Calculated properties

hybrid DFT (HSE06) run on interstitial C near the Si4O5N2/Si(001) interface, 0.7 Å into the Si from interface 2, bonded to 1 H + 3 Si at charge +2, bonded to 3 Si at charge -2 (remark: one site in one model; the defect moves or rebonds away from this site; this method missed its lab check) finished: a_iso (29Si, atom with the most spin, q = +1) = -450.9 MHz
hybrid DFT (HSE06) run on O on C's site near the interface of SiO2 on the polar faces of 4H-SiC, 0.5 Å into the 4H-SiC from interface 1, the Si face, (0001), of 4H-SiC against SiO2, at a site bonded to 4 Si (remark: one site in one model; its depth differs with its charge; this method missed its lab check) finished: a_iso (29Si, atom with the most spin, q = +1) = -768.9 MHz